r2SCAN+U gives FeZrO4 [P-1] (remark: the magnetic order is undecided) a largest atomic moment of 3.94 μB, a magnetisation of 0.09 T and a lead of parallel spins over the best other order of -123 meV per magnetic atom.